Calculated properties

DD-PBE0 on HSE06 geometries predicts that a titanium–lanthanum defect pair (Ti_Hf–La_Hf) in hafnium zirconium oxide (HfZrO₄) [Pc, monoclinic] (polar orthorhombic, layer-by-layer Hf/Zr ordering on (001), defect charge 0, total spin 1/2, defect point group ≈ C1) (remark: a lower, rearranged state exists) has a spin population summed over all Hf atoms of -0.01 electrons, a spin population summed over all La atoms of 0.01 electrons, a spin population summed over all O atoms of 1.05 electrons, a spin population summed over all Ti atoms of -0.03 electrons and a spin population summed over all Zr atoms of -0.01 electrons.
HSE06 hybrid DFT gives Lu on Hf's site next to Y on Hf's site in monoclinic HfO2 [P21/c] (charge -1, spin 1/2, about C1 symmetry) (remark: this charge is never the stable one) a spin population summed over all Hf atoms of -0.02 electrons, a spin population summed over all Lu atoms of 0.00 electrons, a spin population summed over all O atoms of 1.03 electrons and a spin population summed over all Y atoms of -0.01 electrons.